Calculated properties

[LAK] HfWAs2 (space group No. 26): density of electronic states g(E) within roughly 0.4 eV on either side of the Fermi level = 0.338 states/eV per atom
[r2SCAN+D3(BJ)] fergusonite LuNbO4(110) slab (space group No. 15), 4.7 Å thick film: calculated minimum direct band gap = 4.518 eV
[hybrid DFT (HSE06)] PdNi2Al3 (space group P4/mmm), (110) surface, 10.3 Å film: electron work function = 4.88 eV
[PET-OMat-S+D3(BJ) (machine-learned potential)] In2Ga3P2Sb3 (space group No. 8): cell volume per atom = 27.2 Å³ per atom
[hybrid DFT (HSE06)] Hf3TiS8 (space group P2), Bi substituting for Hf (site 2 of 3), 1 in 6: calculated largest E_g near the Fermi energy = 1.471 eV, calculated energy gap between occupied and unoccupied states = 0.000 eV
[DFT-PBEsol] Ag2Al3 (space group No. 12): cell volume per atom = 16.2 Å³ per atom
[DFT-PBEsol] Ti2TaZn6 (space group No. 191), substitutional Au on the Zn site, 1 out of 18: ΔE_sub = -0.33 eV
[DFT (r2SCAN)] AgAl5 (space group No. 156), substitutional Au on the Ag site (site 2 of 2), 1 out of 8: ΔE_sub = -0.50 eV
[TM] Sr2PtZn7 (space group No. 21) (remark: doubtful): density of electronic states g(E) within roughly 0.4 eV on either side of the Fermi level = 0.455 states/eV per atom
[DFT (r2SCAN)] TiSnPtSe6 (space group No. 149), two-dimensional (2D) nanosheet, 1-layer: conduction band minimum below the vacuum level = 5.37 eV
[DFT (LDA)] gray As (space group No. 166), Si substitutional, 1 out of 54 (remark: doubtful: it includes the strain energy of another functional's geometry): ΔE_sub = -0.12 eV
[DFT-PBEsol] Mg3CdB8 (space group No. 191): calculated VBM–CBM gap = 0.00 eV